{"formula": "O interstitial near the amorphous Al2O3/amorphous SiO2 interface", "case": "4.7 Å into the amorphous Al2O3 from interface 1, bonded to 2 Al + 1 O at charge +1, bonded to 3 Al at charge -2", "xc": "HSE06", "remark": "one site in one model; the glass itself may hold the carrier; includes a wider rearrangement of the stack; its depth differs with its charge; this method missed its lab check; includes rebonding", "vertical level above valence band of amorphous Al2O3 (charge +1 to 0) [eV]": 3.02, "relaxation energy after the vertical transition (charge +1 to 0) [eV]": 2.98, "mass-weighted displacement ΔQ between the charge states (+1/0) [amu^½ Å]": 14.4}